Simulation summary

With B3LYP-D4/C-PCM with no outer waters, we obtain for aqueous [SnCl(OH)5]²⁻ (octahedral, singlet) a d(Sn–Cl) of 2.584 angstrom, a shortest Sn–O(hydroxo) bond distance of 2.080 angstrom and a longest Sn–OH bond length of 2.086 angstrom.